Computed values

Within DFT (r2SCAN), Sr₂LaGa₄ [Immm] is found to have a field gradient Vzz (Sr) of 0.53 ×10²¹ V/m², a field gradient's asymmetry (Sr) of 0.85, a quadrupole coupling size (Sr) of 3.92 MHz, a highest NQR line (Sr) of 0.614 MHz, a field gradient Vzz (La) of -2.34 ×10²¹ V/m² and a field gradient's asymmetry (La) of 0.11.

Ca₂LaSbO₆ [P2₁/c] was studied in DFT (r2SCAN), where its field gradient Vzz (Ca) equals -3.29 ×10²¹ V/m², its field gradient's asymmetry (Ca) equals 0.70, its quadrupole coupling size (Ca) equals 3.24 MHz, its highest NQR line (Ca) equals 0.659 MHz, its field gradient Vzz (La) equals -14.3 ×10²¹ V/m² and its field gradient's asymmetry (La) equals 0.80.

Within r2SCAN+U, RbNaPu2I8 [P2/m] is found to have a field gradient Vzz (Rb) of 2.84 ×10²¹ V/m², a field gradient's asymmetry (Rb) of 0.04, a quadrupole coupling size (Rb) of 9.18 MHz, a highest NQR line (Rb) of 4.59 MHz, a field gradient Vzz (Na) of 0.74 ×10²¹ V/m² and a field gradient's asymmetry (Na) of 0.55.

Within DFT (r2SCAN), Rb3In(OH)6 [R-3c] is found to have a field gradient Vzz (H) of 4.62 ×10²¹ V/m², a field gradient's asymmetry (H) of 0.02, a quadrupole coupling size (H) of 0.319 MHz and a highest NQR line (H) of 0.241 MHz.

Within DFT (r2SCAN), Au₄GaAl [P4/mmm] is found to have a field gradient Vzz (Ga) of -1.29 ×10²¹ V/m², a field gradient's asymmetry (Ga) of 0.00, a quadrupole coupling size (Ga) of 5.35 MHz, a highest NQR line (Ga) of 2.67 MHz, a field gradient Vzz (Al) of -0.51 ×10²¹ V/m² and a field gradient's asymmetry (Al) of 0.00.

Sr2Ag3Ge [Pmm2] was studied in DFT (r2SCAN), where its field gradient Vzz (Ge) equals 8.96 ×10²¹ V/m², its field gradient's asymmetry (Ge) equals 0.47, its quadrupole coupling size (Ge) equals 42.5 MHz and its highest NQR line (Ge) equals 6.95 MHz.

Within r2SCAN+rVV10, Y₈Te₃Se₃S [R-3m] is found to have a field gradient Vzz (Te) of 3.23 ×10²¹ V/m², a field gradient's asymmetry (Te) of 0.76, a field gradient Vzz (Se) of -1.43 ×10²¹ V/m², a field gradient's asymmetry (Se) of 0.45, a field gradient Vzz (S) of -0.81 ×10²¹ V/m² and a field gradient's asymmetry (S) of 0.00.

Within DFT (r2SCAN), Pt₈Cu₂Sb [C2/m] is found to have a field gradient Vzz (Cu) of -0.94 ×10²¹ V/m², a field gradient's asymmetry (Cu) of 0.97, a quadrupole coupling size (Cu) of 5.02 MHz, a highest NQR line (Cu) of 2.87 MHz, a field gradient Vzz (Sb) of -7.42 ×10²¹ V/m² and a field gradient's asymmetry (Sb) of 0.51.

Within DFT (r2SCAN), RuPt₄ [I4/m] is found to have a field gradient Vzz (Ru) of -0.49 ×10²¹ V/m², a field gradient's asymmetry (Ru) of 0.00, a quadrupole coupling size (Ru) of 5.43 MHz and a highest NQR line (Ru) of 1.63 MHz.

Within DFT (r2SCAN), NbAuBi [I4/mmm] is found to have a field gradient Vzz (Nb) of -6.80 ×10²¹ V/m², a field gradient's asymmetry (Nb) of 0.35, a quadrupole coupling size (Nb) of 52.6 MHz, a highest NQR line (Nb) of 8.68 MHz, a field gradient Vzz (Bi) of -26.7 ×10²¹ V/m² and a field gradient's asymmetry (Bi) of 0.00.

FeWTe₂ [P3m1] was studied in r2SCAN+rVV10, where its field gradient Vzz (Fe) equals 2.79 ×10²¹ V/m², its field gradient's asymmetry (Fe) equals 0.08, its field gradient Vzz (W) equals 8.70 ×10²¹ V/m² and its field gradient's asymmetry (W) equals 0.01.

Sc₆Ga₂C [Fm-3m] was studied in DFT (r2SCAN), where its field gradient Vzz (Sc) equals -6.07 ×10²¹ V/m², its field gradient's asymmetry (Sc) equals 0.00, its quadrupole coupling size (Sc) equals 32.3 MHz, its highest NQR line (Sc) equals 6.92 MHz, its field gradient Vzz (Ga) equals 0.00 ×10²¹ V/m² and its field gradient Vzz (C) equals 0.00 ×10²¹ V/m².